1. rock-salt RbH [#225]: PBEsol (remark: doubtful; without LO-TO splitting) highest Γ-point phonon frequency 431 cm^-1